DFT results

| Compound | Symmetry | Theory | Remark | E_form [eV/atom] |
|---|---|---|---|---|
| Al2GaIn2Sb5 | R3m | PET-MAD-S 1.6 (machine-learned potential) | - | -0.23 |
| AlAsGaN | P3m1 | PBE | - | -0.21 |
| CuPt-ordered AsIn2P | - | PBE | doubtful: it includes the strain energy of another functional's geometry | -0.23 |
| SrPd2As2 | I4/mmm | r²SCAN | - | -0.85 |